* Sc2SnGe (C2/m): r²SCAN volume 21 Å³/atom
* Ge1 Mo1 O6 Ti1 (#2): HSE volume 10 Å³/atom
* Be1 Ge2 Sb2 (#12): r²SCAN volume 25 Å³/atom
* Ta2VO7 (P21/c): r²SCAN+U+rVV10 volume 13 Å³/atom